Computed values

According to r2SCAN on HSE06 geometries, a Fe interstitial (Fe_i) in cubic GaAs (charge +1, spin 3/2, about C3v symmetry, nucleus: Fe with 4 Ga at 2.56 to 2.62 Å and 6 As at 2.78 to 2.89 Å, part of the defect and with the most spin) (remark: transition-metal guests' couplings missed their lab check; the orbital term is left out, and may be large) has an isotropic hyperfine constant a of iron-57 of -11.2 MHz and an anisotropic ⁵⁷Fe hyperfine coupling constant b (A∥ = a + 2b) of 2.20 MHz. At the DD-PBE0 on HSE06 geometries level, Al on Ga's site next to Fe on Ga's site in beta-Ga2O3 [C2/m] (charge 0, spin 5/2, on the Ga site with 6 O at a mean 2.00 Å and the Ga site with 6 O at a mean 2.00 Å, about C1 symmetry, nucleus: Fe with 6 O at 1.96 to 2.14 Å, part of the defect and with the most spin) (remark: transition-metal guests' couplings missed their lab check; the orbital term is left out, and may be large) shows an isotropic hyperfine constant a of iron-57 of -21.0 MHz and an anisotropic ⁵⁷Fe hyperfine coupling constant b (A∥ = a + 2b) of 0.09 MHz. According to r2SCAN on HSE06 geometries, Fe at the Hf position (Fe_Hf) in hafnon (HfSiO4) (charge 0, spin 3, about C1 symmetry, nucleus: Fe with 6 O at 1.99 to 2.14 Å, part of the defect and with the most spin) (remark: transition-metal guests' couplings missed their lab check; the ground state is unsure; the orbital term is left out, and may be large) has an isotropic hyperfine constant a of iron-57 of -15.1 MHz and an anisotropic ⁵⁷Fe hyperfine coupling constant b (A∥ = a + 2b) of 0.20 MHz.